compound, system, theory, Ge-Si Wiberg bond order (bond to the leaving group), intrinsic atomic orbital charge on the central Ge [e], intrinsic atomic orbital charge on the leaving Si [e]
the second transition state in the aqueous cleavage of the Ge-Si bond of Ge(OH)F2-SiH3 (a cluster model of SiGe) by OH⁻, "3 further explicit waters, etchant at 1 mol/L, associative path; at this point: Ge-Si breaks and H transfer", ωB97M-V/SMD//B3LYP-D4, 0.10, 1.85, -0.24